DFT results

Ruddlesden–Popper Sr4Ti3O10, at 12 GPa by r²SCAN → volumetric change -6.171 %
InFeGaF6 (space group C2), spins up-down-up-down by HISS → calculated energy gap 4.84 eV
CdCl2-type CoCl2 (space group R-3m) by MS2 → magnetization M 1.00 μ_B/atom
La3CdO (space group Pm-3m), with the lattice vectors of La3ZnO by MVS → DOS within ~0.2 eV of E_F 0.674 states/eV per atom
InGaAl3Sb5 (space group R3m), +3% biaxial (0001) strain at constant perpendicular cell length by PET-OMat-S (machine-learned potential) → total energy per atom referenced to zero strain 18.06 meV per atom, average of the two in-plane principal stresses (tension taken as positive) 2.862 GPa
HfTiAsSb (space group P3m1), 25% unlike-species pairs, P3m1 ordering by GGA-PBEsol → DOS within ~0.4 eV of E_F 0.564 states/eV per atom, energy per atom referenced to the P63mc atomic arrangement -69.25 meV per atom
AgHgSI (space group Pmma), biaxially strained by +1.6% in the (001) plane by r²SCAN (remark: doubtful) → hole effective mass m_h* harmonically averaged over directions 1.292 m_0
Zr2MnIr2CuAl2 (space group Fmm2) by MACE-MPA-0 (machine-learned potential) → formation enthalpy -0.59 eV atom⁻¹
CaLaPt2Ni6B2 (space group P6/mmm) by TPSS → R at 589 nm 57.00 %, index of refraction n for 589 nm light 3.422, k at 589 nm 3.504, index of refraction n for 193 nm light 1.380, k at 193 nm 1.758
CsMnOSe (space group P4/nmm) by GGA-PBEsol (remark: not the ground state) → magnetization M 1.00 μ_B/atom
C5H5NO3S (space group P21/c) by vdW-DF-C09 → electron effective mass 2.29 m_0
Ta3TiW2Pt2 (space group I4mm) by MACE-MPA-0 (machine-learned potential) → cell volume per atom 16.6 Å^3/atom